Simulation summary

* zincblende boron nitride, Co_{B}, charge +1, spin 1/2, about Cs symmetry, nucleus: B with 4 N at 1.55 to 1.56 Å, 2.64 Å from the atom with the most spin, mean of 2 alike: HSE06 hybrid DFT nuclear quadrupole coupling constant of ¹¹B 0.42 MHz, quadrupolar asymmetry parameter η_Q 0.44, N↑ − N↓ in the atom's Voronoi cell 0.006 electrons, s contribution to the site's PAW-sphere spin magnetisation 0.001 electrons, l = 1 component of the spin population in the atom's PAW sphere 0.004 electrons